Simulation summary

rhombohedral Hf3N4 [R-3m, #166] was studied in PET-MAD-S 1.6 (machine-learned potential), where its E − E(I-43d) equals 17.71 meV per atom.